{"formula": "Ag2ZnFeF7", "sg": "Imma", "case": "(010) surface, ending in half a plane of F over half a plane of AgZn, half a plane of F and 2 F, from the bulk band edges", "xc": "r2SCAN+U", "ionization potential [eV]": 6.31}
{"formula": "MgZr2F10", "sg": "C2/c", "case": "neutral F-site vacancy (VF), site 8f at 0.09 0.22 0.06, F-rich", "xc": "DFT (r2SCAN)", "energy of formation with atoms fixed at their unrelaxed positions [eV]": 6.21, "net moment change [μB]": 1}
{"formula": "cesium cadmium tribromide (CsCdBr3)", "sg": "P63/mmc", "case": "native Br interstitial (Br_i), in the growth that favours it most", "xc": "r2SCAN+rVV10 with HSE06 band edges", "E_f(q = +1, EF = E_VBM) [eV]": 1.09, "E_f(q = 0, EF = E_VBM) [eV]": 2.37, "E_f(q = -1, EF = E_VBM) [eV]": 4.20}
{"formula": "SrSnS3", "sg": "Pnma", "case": "(001) surface, ending in S over Sn, from the bulk band edges", "xc": "hybrid DFT (HSE06)", "electron affinity [eV]": 5.75}
{"formula": "CaPd2Si2", "sg": "I4/mmm", "case": "(101) surface, ending in Ca over Pd and, on the other side, ending in Pd over Si", "xc": "DFT (r2SCAN)", "average surface energy [J m⁻²]": 1.28, "mean surface stress (fxx + fyy)/2 (tension positive) [N/m]": 0.7}
{"formula": "NaAu(CN3S2)2·3H2O", "sg": "P-1", "case": "(010) surface plane, H termination above H and O, from the bulk band edges", "xc": "r2SCAN+rVV10", "electron affinity [eV]": 3.41}
{"formula": "Mo0.361W0.639Se2", "sg": "P63/mmc", "case": "random mixed crystal", "xc": "hybrid DFT (HSE06)", "bandgap calculated with spin–orbit coupling (SOC) [eV]": 1.41, "calculated direct gap Eg^dir [eV]": 1.87, "calculated band-gap bowing [eV]": 0.04}
{"formula": "BiB2O4F", "sg": "P32", "case": "F on O's site, site 3a at 0.15 0.59 0.31, in the growth that favours it most", "xc": "r2SCAN with HSE06 band edges", "remark": "further charges may be stable", "formation energy with the Fermi level at midgap [eV]": 0.16}
{"formula": "wurtzite-derived Mg2SbN3", "case": "C substitutional on N (CN), site 4a at 0 0.35 0.88, in equilibrium with the phases into which the crystal would decompose", "xc": "r2SCAN with HSE06 band edges", "remark": "further charges may be stable", "E_f(q = 0, EF = E_VBM) [eV]": 4.66, "E_f(q = -1, EF = E_VBM) [eV]": 6.11}
{"formula": "δ-strontium metasilicate", "case": "Er substitutional on Sr (ErSr), site 2i at 0.08 0.41 0.34, in the growth that favours it most", "xc": "r2SCAN with HSE06 band edges", "E_f(q = +1, EF = E_VBM) [eV]": -4.19, "E_f(q = 0, EF = E_VBM) [eV]": 1.90, "E_f(q = -1, EF = E_VBM) [eV]": 8.20}
{"formula": "Sc2VO4(AsO4)", "sg": "I-4m2", "case": "(110) surface plane, 2 O termination above ScV, from the bulk band edges", "xc": "hybrid DFT (HSE06)", "electron affinity [eV]": 4.37}
{"formula": "YSn2", "sg": "Cmcm", "case": "neutral Sn-site vacancy (VSn), site 4c at 0 0.75 0.25, Sn-rich", "xc": "DFT (r2SCAN)", "energy of formation with atoms fixed at their unrelaxed positions [eV]": 1.38}